Calculations on the Ba-Cu compound BaCu (P6_3/mmc, #194) with r2SCAN+rVV10 yield an imaginary part of the dielectric constant due to interband transitions at 0.5 eV of 55, an imaginary part of the dielectric constant due to interband transitions at 0.75 eV of 32, an imaginary part of the dielectric constant due to interband transitions at 1 eV of 22, an imaginary part of the dielectric constant due to interband transitions at 1.25 eV of 18, an imaginary part of the dielectric constant due to interband transitions at 1.5 eV of 20 and an imaginary part of the dielectric constant due to interband transitions at 2 eV of 7.8.
With r2SCAN+rVV10, we obtain for La5As4Se (C2/m, #12) an imaginary part of the dielectric constant due to interband transitions at 3 eV of 7.3 and an imaginary part of the dielectric constant due to interband transitions at 5 eV of 7.9.
With r2SCAN+rVV10, we obtain for SnGeTe3 (P-31m, #162) an imaginary part of the dielectric constant due to interband transitions at 0.5 eV of 7.0, an imaginary part of the dielectric constant due to interband transitions at 0.75 eV of 5.4, an imaginary part of the dielectric constant due to interband transitions at 1 eV of 5.3, an imaginary part of the dielectric constant due to interband transitions at 1.25 eV of 7.6, an imaginary part of the dielectric constant due to interband transitions at 1.5 eV of 11 and an imaginary part of the dielectric constant due to interband transitions at 2 eV of 12.
With r2SCAN, we obtain for the Ni-Au-Zn compound NiAu2Zn2 (C2/m, #12) an imaginary part of the dielectric constant due to interband transitions at 3 eV of 12 and an imaginary part of the dielectric constant due to interband transitions at 5 eV of 6.3.
Calculations on Au2Ti4CN (P-3m1, #164) with r2SCAN yield an imaginary part of the dielectric constant due to interband transitions at 0.5 eV of 65, an imaginary part of the dielectric constant due to interband transitions at 0.75 eV of 65, an imaginary part of the dielectric constant due to interband transitions at 1 eV of 57, an imaginary part of the dielectric constant due to interband transitions at 1.25 eV of 34, an imaginary part of the dielectric constant due to interband transitions at 1.5 eV of 25 and an imaginary part of the dielectric constant due to interband transitions at 2 eV of 17.
With r2SCAN, we obtain for yttrium silver sulfide (Y6AgS5) (C2/m, #12) an imaginary part of the dielectric constant due to interband transitions at 0.5 eV of 37, an imaginary part of the dielectric constant due to interband transitions at 0.75 eV of 36, an imaginary part of the dielectric constant due to interband transitions at 1 eV of 36, an imaginary part of the dielectric constant due to interband transitions at 1.25 eV of 34, an imaginary part of the dielectric constant due to interband transitions at 1.5 eV of 27 and an imaginary part of the dielectric constant due to interband transitions at 2 eV of 10.
With r2SCAN, we obtain for NiYSiN (P4/nmm, #129) an imaginary part of the dielectric constant due to interband transitions at 3 eV of 9.2 and an imaginary part of the dielectric constant due to interband transitions at 5 eV of 7.0.
With r2SCAN, we obtain for the V-W-Mo compound VW6Mo5 (Immm, #71) an imaginary part of the dielectric constant due to interband transitions at 0.5 eV of 29, an imaginary part of the dielectric constant due to interband transitions at 0.75 eV of 28, an imaginary part of the dielectric constant due to interband transitions at 1 eV of 30, an imaginary part of the dielectric constant due to interband transitions at 1.25 eV of 31, an imaginary part of the dielectric constant due to interband transitions at 1.5 eV of 32 and an imaginary part of the dielectric constant due to interband transitions at 2 eV of 24.